Computed values

r2SCAN meta-GGA predicts that Mg3NbFe8 (space group #160) has a magnetisation μ_0M of 1.20 T and a spin polarization at E_F of -31 %. r2SCAN+rVV10 predicts that Rb4Cu3Br10 (space group #139) has a magnetisation μ_0M of 0.011 T and a spin polarization at E_F of -18 %.